First-principles data

GGA-PBEsol gives BaSrAg2S2Se in Cm (at 1 GPa) (remark: doubtful) a static k value of 13.2.
DFT-LDA predicts that Ta3RuN4 in P-3m1, no. 164 has a formation energy from the elements of -1.03 eV atom⁻¹.
GGA-PBEsol gives SrIrZn2 in R3m, no. 160 (-4.5% (0001) biaxial strain) a minimum optical phonon frequency ω_min at the Γ point (imaginary modes negative) of 28.65 cm-1.
HSE predicts that PdPtSn2 in Pmn21, no. 31 has a longitudinal wave speed cL in a polycrystal of 3.918 km/s, an aggregate shear-wave velocity VS of 1.981 km/s and a Debye characteristic temperature from elastic data of 246.3 K.
WC predicts that Fe3GaSi2 in P4/mmm, no. 123 has a density of states N(E) averaged over approximately EF ± 0.4 eV of 0.639 states/eV per atom.
HSE predicts that perovskite bismuth indate in Pna21, no. 33 (+1.2% (001) biaxial strain) has a calculated energy gap of 4.19 eV.
MS1 gives InAl5P3Sb3 in P3m1, no. 156 a formation energy from the elements of -0.34 eV atom⁻¹.
r²SCAN predicts that Sr2NbO4 in I4/mmm, no. 139 has a formation energy from the elements of -3.04 eV atom⁻¹.
GGA-PBEsol predicts that SrCa3S4 in R-3m has a formation energy from the elements of -2.21 eV atom⁻¹.
r²SCAN gives TiTaCN in R-3m a room-temperature resistivity of 26.1 μΩ-cm.
GGA-PBEsol gives TiIrAl in P-62m a density of states N(E) averaged over approximately EF ± 0.2 eV of 0.425 states/eV per atom, a Voigt–Reuss–Hill shear modulus of 86.40 GPa, a Young's modulus (Voigt–Reuss–Hill average) of 225.8 GPa, an elastic tensor component C11 of 334.2 GPa, an elastic tensor component C12 of 176.0 GPa and an elastic tensor component C13 of 116.9 GPa.
PBEsol+DMFT predicts that SrCu3O4 in Cmmm has a max. long-lived d moment (PM state) of 0.470 μ_B, a max. d-shell μ_inst of 0.910 μ_B and a quasiparticle mass renormalisation of 3.398.
GGA-PBEsol gives SiGe in P-6m2 a minimum optical phonon frequency ω_min at the Γ point (imaginary modes negative) of 60.45 cm-1.
r²SCAN predicts that MgLu3N in Pm-3m, no. 221 has a ρ of 8.809 g/cm^3, a mean nearest-neighbour (NN) spacing of 2.564 Å, a lattice constant a of 4.735 Å and an average distance from the Lu site to its 2 nearest neighbors of 2.368 Å.
GGA-PBEsol predicts that Si2S3O in C2 (+1% biaxial strain in the (010) plane) has a minimum optical phonon frequency ω_min at the Γ point (imaginary modes negative) of 99.23 cm-1.
PET-OMAD-S (machine-learned potential) gives BSi2P in I-42d (at 8 GPa) an average lattice thermal conductivity at 300 K of 125.5 W/m-K, a κL perpendicular to c at 300 K of 128.2 W/m-K, a c-axis lattice thermal conductivity at 300 K of 120.1 W/m-K and a κl,avg (300 K, no isotope scattering) of 134.8 W/m-K.